DFT results

With r2SCAN+rVV10, we obtain for the etch step *PtBr + *Br → PtBr2(g) (the Pt is an adatom, and takes Br from the terrace) on Pt(111) + 0.9 Br nm⁻² (terrace) (1.07 nm² surface cell) (remark: not checked against measurements; its electronic state is in doubt; the open-shell product is less sure) a reaction energy with the separated products as the final state of 3.89 eV and an energy of the desorbed gaseous product relative to its adsorbed state of 3.99 eV.
Calculations on thermal atomic layer deposition of Mo on Mo(110) from MoO$_2$Cl$_2$ and Si$_2$H$_6$, with MoO$_2$Cl$_2$ dosed first (doses: 10 Pa for 2 s then 100 Pa for 10 s, with 5 s purges) with a mean-field microkinetic model on rev-vdW-DF2 (worse than guessing on published processes) (remark: this model missed its lab check; some by-products' volatility is assumed; saturation is unsure, as dense layers rebuild the surface; no growth of Mo, with solid SiO2 favoured; that may be false, as this functional puts deposition too far uphill) yield a net areal density of Mo atoms added per cycle at 200 °C of 0.00 atoms/nm², a net areal density of Mo atoms added per cycle at 300 °C of 0.00 atoms/nm² and a net areal density of Mo atoms added per cycle at 400 °C of 0.00 atoms/nm².
With rev-vdW-DF2, we obtain for the dissociation step *IrH(PF$_3$)$_2$ → *IrH(PF$_3$) + *PF$_3$ on the (110) facet of IrAl terminated by both Al and Ir (remark: this method puts whole depositions too far uphill) a reaction energy at infinite separation of the adsorbed species of -0.42 eV.
With harmonic transition-state theory on RPBE//rev-vdW-DF2, we obtain for the reaction SiH2* → SiH* + H* on Si-terminated ZrSi2(021) (axes c < a < b) a log10 of the forward rate constant in s⁻¹ at 200 °C of 11.0, a log10 of the forward rate constant in s⁻¹ at 300 °C of 11.4, a log10 of the forward rate constant in s⁻¹ at 400 °C of 11.7 and a log10(k$_{rev}$/s⁻¹) at 300 °C, per site at unit coverages of 6.7.
Calculations on BH$_2$F(a) → BHF(a) + H(a) on the Rh(111) facet with RPBE//rev-vdW-DF2 (remark: the path may rise further; only an estimate, as no saddle converged; further bonds break past the saddle; the top lies below the separated reactants or products) yield a barrier height from the adsorbed reactant to the transition state of -0.02 eV and a saddle-point energy with respect to the gaseous reactant of 0.01 eV.
With ωB97M-V//ωB97X-D3(BJ), we obtain for the gas-phase dissociative electron attachment e⁻ + Hf(EtCp)(NMe2)2 → Hf(EtCp)(NMe2)⁻ + NMe2 (remark: not checked against measurements) a thermochemical threshold at 0 K of 3.67 eV.
With scalar-relativistic CCSD(T), we obtain for a two-atom system of uncharged B and Rb in free space (collision: head-on, energy: CM frame, electronic state: lowest found) (remark: not checked against measurements) a minimum approach distance at an energy of 1000 eV of 0.369 Å and a minimum approach distance at an energy of 3000 eV of 0.221 Å.
With r2SCAN meta-GGA, we obtain for a symmetrical [1$\bar{1}$0] tilt boundary on the (337) plane (Σ = 67) in f.c.c. aluminum (remark: not checked against measurements; a lower structure may exist; may depend on the cell's size) an ideal work of separation referenced to relaxed pristine surfaces of 1.66 J/m2.
Calculations on the solute Au on the (111) surface of nickel (No. 225) (unreconstructed vicinal (557), step type: A (close-packed, square microfacet), terrace width: 12.0 Å, coverage: 1 Au/7.3 Å of step) with DFT (PBEsol) (remark: not checked against measurements) yield a step binding energy (most stable step site vs. most stable terrace site, positive if the step is favored) of 0.20 eV, a change in step line energy upon Au segregation from the terrace to the step edge of -28 meV/Å, a log₁₀(θ$_{step}$/θ$_{terrace}$) for the most favorable step and terrace sites in the dilute Boltzmann limit at 25 °C of 3.4, a log₁₀(θ$_{step}$/θ$_{terrace}$) for the most favorable step and terrace sites in the dilute Boltzmann limit at 200 °C of 2.2 and a log₁₀(θ$_{step}$/θ$_{terrace}$) for the most favorable step and terrace sites in the dilute Boltzmann limit at 400 °C of 1.5.
With optB88-vdW on rev-vdW-DF2 geometries, we obtain for an ordered monolayer of the carboxylic acid C13H10O2 (R-COOH → RCOO* + ½ H2, R = biphenyl-4-yl) on clean Cu(111) single-crystal surface (surface density 4.55 molecules per nm², 2 in each cell) (remark: this kind of calculation missed its lab check; such changes were mostly too negative; noisy by about 0.05 eV) a WF shift vs. uncoated substrate of -1.31 eV.
Calculations on the removal of one surface atom as TiCl4(g) on initially bare TiN(100), after replacing 5.6 N per nm² by 3 Cl each (0.71 nm² cell) with r2SCAN+rVV10 (remark: not checked against measurements; a rebuilt layer, which a real surface needn't reach; an upper bound) yield a minimum removal energy over the sites sampled, any ligands coming from the surface of 2.65 eV.
Calculations on N on O's site next to N on O's site in rutile SnO2 (P42/mnm) (in its lowest form at each charge) with HSE06 hybrid DFT (remark: the supercell may bias an open shell's anisotropy; not checked against measurements) yield a formation energy shift per percent of tensile biaxial (001) strain, q = -1, at E$_F$ = E$_V$ of -89 meV/%, a lowest slope of formation energy vs. tensile strain among defect orientations, uniaxial stress along [100], charge -1, Fermi level at the valence band maximum of -30 meV/% and a strain coefficient of the formation energy (tension positive) for uniaxial loading along [100] with free lateral relaxation, most positive over orientations, charge -1, Fermi level at E$_V$ of -7 meV/%.
Calculations on the gas-phase protolysis SnCl4 + N2H4 → Sn(NH2NH)Cl3 + HCl with transition-state theory with Eckart tunneling on r2SCAN-D4//ωB97X-D3(BJ) (remark: the same calculation in ωB97M-V missed its lab check on rates) yield a log10 of the high-pressure-limit rate constant (cm³ molecule⁻¹ s⁻¹) at 100 °C of -18.9, a log10 of the high-pressure-limit rate constant (cm³ molecule⁻¹ s⁻¹) at 200 °C of -17.8, a log10 of the high-pressure-limit rate constant (cm³ molecule⁻¹ s⁻¹) at 300 °C of -17.0 and a log10 of the high-pressure-limit rate constant (cm³ molecule⁻¹ s⁻¹) at 400 °C of -16.5.
With DFT (PBEsol), we obtain for polar orthorhombic (Pca21) HfO2 with Mg on 3.12% of the cation sites and compensating vacancies on 1.56% of the O sites ((111) film at 0% biaxial strain, one quasi-random Hf31MgO63 cell, uniform polarization reversal with the polar and spacer layers swapping roles) (remark: not checked against measurements; another path to the same state is lower) a ferroelectric switching barrier of 80.7 meV per formula unit.
Calculations on the model's 2 O atoms bonded to three Zn and one In in the amorphous InGaZnO4 in a stack of a-SiO$_2$-coated a-InGaZnO$_4$ (model structure 2) with PBEsol on HSE06 geometries (remark: atoms' shifts narrowly missed their lab check; one small model of the interface) yield a mean initial-state O 1s binding energy shift relative to the average in the amorphous InGaZnO$_4$ interior of -0.23 eV, a minimum O 1s binding-energy shift in the initial-state approximation, referenced to the mean line inside the amorphous InGaZnO$_4$ layer of -0.32 eV and a highest initial-state O 1s binding energy shift with respect to the average inside the a-InGaZnO$_4$ of -0.14 eV.
Calculations on C trapped at a vacancy of Ni in nickel monoaluminide (No. 221) (C with 1 Ni and 4 Al neighbors) with r2SCAN meta-GGA (remark: rough, from a coarse k-mesh) yield a trace of the relaxation volume tensor of 2.3 Å^3.